Task: estimate the PBEsol result for a neutral Br vacancy in Bi1 Br6 Cs1 Sr1 (P312, No. 149) (27 atoms per supercell).
Answer: total spin magnetic moment of the cell 1 μB and largest local magnetic moment (spin contribution) 0.391 μB

Task: estimate the LDA result for a P-on-O substitution (site 2 of 3) in thortveitite-type Sc2Ge2O7 (substitution level 1/21).
Answer: total spin magnetic moment of the cell 1 μB and largest local magnetic moment (spin contribution) 0.286 μB

Q: What does TASK give for an As-on-Te substitution (next to 4 Cd) in Cd3 Mg3 Se4 Te2 (P3m1, No. 156) (substitution level 1/8) (remark: doubtful: the moment doesn't fit the electron count, so bands are partly filled on this k-mesh)?
A: The total spin magnetic moment of the cell is 0.834 μB and the largest local magnetic moment (spin contribution) is 0.143 μB.

Task: estimate the LDA result for a Cr-on-Cu substitution (site 1 of 2) in monoclinic Cu2SiS3 (dopant: Cr, 8.33%).
Answer: total spin magnetic moment of the cell 5 μB and largest local magnetic moment (spin contribution) 4.409 μB